First-principles data

Q: What does r2SCAN give for C49 TiSi2?
A: The calculated band gap is 0.0 eV.
Experimentally, TiSi2 (Cmcm) has a band gap of 0 eV (C49, metallic, no gap).

Q: What does BEEF-vdW give for sudovikovite (PtSe2) (remark: doubtful: it relaxed to a cell whose proportions differ from the given one's by over 8%)?
A: The bulk modulus is 21 GPa.

Task: estimate the PBEsol result for Gd3InO [Pm-3m].
Answer: volume 22 Å³/atom

Task: estimate the HSE06 result for Cr3Si-type Nb3Rh.
Answer: density of states within about 0.4 eV of the Fermi level 0.560 states/eV per atom

Q: What does PET-MAD-S 1.6 (machine-learned potential) give for Cd1 P2 Pb1 [I-42d, tetragonal]?
A: The volume is 27 Å³/atom.

Task: estimate the EAM (force field) result for MoAu3 [I4/mmm] (remark: doubtful: it relaxed to a cell whose proportions differ from the given one's by over 8%).
Answer: volume 17 Å³/atom

Q: What does r2SCAN+D3(BJ) give for a sheet of BSe (two layers, parallel, Se over B)?
A: The binding energy of the two layers is 0.283 J/m².

Task: estimate the r2SCAN result for B1 C1 Mn4 [Pbcm, orthorhombic] (periodic 2/2 multilayer).
Answer: density of states within about 0.4 eV of the Fermi level 1.087 states/eV per atom

Task: estimate the HSEsol result for HfW2N [P4/nmm].
Answer: calculated band gap 0.0 eV

Task: estimate the SevenNet-l3i5 (machine-learned potential) result for Ga1 La1 Mn1 [P4/nmm, tetragonal].
Answer: formation energy -0.2 eV/atom

Task: estimate the PET-MAD-S 1.6 (machine-learned potential) result for Bi2 Ca1 Cd1 N2 Sr4 [P4/mmm, tetragonal] (periodic 1/1 multilayer).
Answer: elastic constant C44 42.80 GPa, Poisson's ratio (Hill average) 0.196, longitudinal speed of sound in a polycrystal 4.076 km/s, transverse speed of sound in a polycrystal 2.506 km/s and elastic Debye temperature 277.1 K

Q: What does PBEsol give for full-Heusler FeCo2Ge?
A: The volume is 11 Å³/atom.

Task: estimate the r2SCAN result for ordered NdIn0.5Al0.5 [P4/mmm, tetragonal].
Answer: net magnetic moment 1.8 μB/atom

Q: What does GFN1-xTB (tight binding) give for Zr2MoWSe8 [Pm] (1 + 1 superlattice) (remark: doubtful: it relaxed to a cell whose proportions differ from the given one's by over 8%)?
A: The density of states within about 0.4 eV of the Fermi level is 0.641 states/eV per atom.

Q: What does HSE06 give for Lu2SbBi [R-3m]?
A: The density of states within about 0.4 eV of the Fermi level is 0.106 states/eV per atom.

Q: What does r2SCAN give for Co2 Fe1 Ni2 Pt1 [Amm2, orthorhombic] (periodic 1/1 multilayer)?
A: The density of states within about 0.4 eV of the Fermi level is 0.775 states/eV per atom, the spin polarisation near the Fermi level is -60.79 % and the largest spin moment on one atom is 3.001 μB.